1. ordered CdSe0.5Te0.5 in P3m1: bond-order (force field) mean atomic volume 30.7 Å3/atom